Simulation summary

NaMgIrH₆ (space group F4̄3m) was studied in SCAN, where its conduction-band effective mass equals 0.50 m_e.
Sc3Co (space group P63/mmc) (on the lattice of Sc3Sn) was studied in HSE06 (remark: doubtful: the cells may be in different spin or electronic states, so their differences needn't come from the stated change), where its min. optical phonon freq. at Γ (imag. as negative) equals -365.0 cm-1.